{"formula": "UCCl", "sg": "C2/m", "xc": "r²SCAN+rVV10", "magnitude of m_s(U) with SOC [μB]": 1.61}
{"formula": "LaMgIrO₆", "sg": "P312", "xc": "r2SCAN", "magnitude of m_s(Ir) with SOC [μB]": 0.70, "net spin magnetisation including spin-orbit coupling [μB per formula unit]": 1.82}
{"formula": "AcFeTh₂N₅", "sg": "I4/mcm", "xc": "r2SCAN", "magnitude of m_s(Fe) with SOC [μB]": 2.60}
{"formula": "VNiSb₂", "sg": "Pnma", "xc": "r2SCAN", "magnitude of m_s(V) with SOC [μB]": 2.08}
{"formula": "LiLa2ReO6", "sg": "P21/c", "xc": "r2SCAN", "magnitude of m_s(Re) with SOC [μB]": 0.82}
{"formula": "Hf₄CoCuP₂", "sg": "Pm", "xc": "r2SCAN", "magnitude of m_s(Co) with SOC [μB]": 0.61}
{"formula": "Hf₆Co₅Ir", "sg": "Immm", "xc": "r2SCAN", "magnitude of m_s(Co) with SOC [μB]": 1.52, "magnitude of m_s(Ir) with SOC [μB]": 0.22, "net spin magnetisation including spin-orbit coupling [μB per formula unit]": 5.76}
{"formula": "Ni₅Pt₃", "sg": "P4/mmm", "xc": "r2SCAN", "magnitude of m_s(Ni) with SOC [μB]": 0.85, "magnitude of m_s(Pt) with SOC [μB]": 0.29, "net spin magnetisation including spin-orbit coupling [μB per formula unit]": 4.76}
{"formula": "BaPtOsO₆", "sg": "P312", "xc": "r2SCAN", "magnitude of m_s(Os) with SOC [μB]": 0.79, "net spin magnetisation including spin-orbit coupling [μB per formula unit]": 1.88}
{"formula": "Fe2I5Br", "sg": "P1", "xc": "r²SCAN+U+rVV10", "magnitude of m_s(Fe) with SOC [μB]": 3.73, "magnitude of m_s(Br) with SOC [μB]": 0.15}
{"formula": "Pb₂EuAtF₅", "sg": "P4/nmm", "xc": "r2SCAN", "magnitude of m_s(Eu) with SOC [μB]": 6.75, "net spin magnetisation including spin-orbit coupling [μB per formula unit]": 6.90}
{"formula": "Sc8Fe2Au", "sg": "C2/m", "xc": "r2SCAN", "magnitude of m_s(Fe) with SOC [μB]": 1.93}
{"formula": "Mg₂MnTe₃", "sg": "Cc", "xc": "r²SCAN+rVV10", "magnitude of m_s(Mn) with SOC [μB]": 4.38}
{"formula": "Ca₂FeIr₄Si₃", "sg": "P4̄m2", "xc": "r2SCAN", "magnitude of m_s(Fe) with SOC [μB]": 3.01}
{"formula": "hexagonal Laves phase TaFe₂", "xc": "r2SCAN", "magnitude of m_s(Ta) with SOC [μB]": 0.27, "net spin magnetisation including spin-orbit coupling [μB per formula unit]": 4.29}
{"formula": "Sc₂In₃NpSe₆", "sg": "C2/m", "xc": "r²SCAN+rVV10", "magnitude of m_s(Np) with SOC [μB]": 3.52}
{"formula": "Li₃Ni₃IO₈", "sg": "R3̄m", "xc": "r²SCAN+U", "magnitude of m_s(Ni) with SOC [μB]": 1.68}
{"formula": "BaBeNpN₃", "sg": "P1̄", "xc": "r2SCAN", "magnitude of m_s(Np) with SOC [μB]": 1.65, "net spin magnetisation including spin-orbit coupling [μB per formula unit]": 1.86}
{"formula": "CdCoPu₂O₈", "sg": "Cmmm", "xc": "r²SCAN+U", "magnitude of m_s(Co) with SOC [μB]": 2.57, "magnitude of m_s(Pu) with SOC [μB]": 1.84}
{"formula": "K2AgPu3O12", "sg": "C2/m", "xc": "r2SCAN", "magnitude of m_s(Pu) with SOC [μB]": 0.95}
{"formula": "K₂TaCl₆", "sg": "Fm3̄m", "xc": "r²SCAN+rVV10", "magnitude of m_s(Ta) with SOC [μB]": 0.53, "net spin magnetisation including spin-orbit coupling [μB per formula unit]": 0.97}
{"formula": "KSrNpBr₆", "sg": "P3̄1c", "xc": "r²SCAN+U", "magnitude of m_s(Np) with SOC [μB]": 3.65, "net spin magnetisation including spin-orbit coupling [μB per formula unit]": 3.88}
{"formula": "Ni₇Ir", "sg": "Fm3̄m", "xc": "r2SCAN", "magnitude of m_s(Ir) with SOC [μB]": 0.62, "net spin magnetisation including spin-orbit coupling [μB per formula unit]": 6.07}
{"formula": "FrOs₂O₆", "sg": "Fd3̄m", "xc": "r2SCAN", "magnitude of m_s(Os) with SOC [μB]": 0.58}
{"formula": "Ti₄Fe₃Pt", "sg": "P4/mmm", "xc": "r2SCAN", "magnitude of m_s(Ti) with SOC [μB]": 0.66, "net spin magnetisation including spin-orbit coupling [μB per formula unit]": 1.83}
{"formula": "Na₃ScNp₂S₆", "sg": "C2/m", "xc": "r2SCAN", "magnitude of m_s(Np) with SOC [μB]": 3.46, "net spin magnetisation including spin-orbit coupling [μB per formula unit]": 7.73}
{"formula": "Ta₂NbV", "sg": "P4/mmm", "xc": "r2SCAN", "magnitude of m_s(V) with SOC [μB]": 1.48}
{"formula": "Gd₃Mg₃Hg₂Zn", "sg": "P6̄2m", "xc": "r2SCAN", "magnitude of m_s(Gd) with SOC [μB]": 7.19}
{"formula": "NpMoO4(OH)2", "sg": "P-1", "xc": "r²SCAN+U", "magnitude of m_s(Np) with SOC [μB]": 1.65, "magnitude of m_s(Mo) with SOC [μB]": 0.52, "net spin magnetisation including spin-orbit coupling [μB per formula unit]": 2.91}
{"formula": "Rb₃LiNp₃Se₈", "sg": "R3̄m", "xc": "r²SCAN+rVV10", "magnitude of m_s(Np) with SOC [μB]": 2.88}
{"formula": "MgReF₆", "sg": "R3̄", "xc": "r2SCAN", "magnitude of m_s(Re) with SOC [μB]": 1.46, "net spin magnetisation including spin-orbit coupling [μB per formula unit]": 2.94}
{"formula": "Tl₃MnBr₆", "sg": "P1̄", "xc": "r²SCAN+U+rVV10", "magnitude of m_s(Mn) with SOC [μB]": 4.45}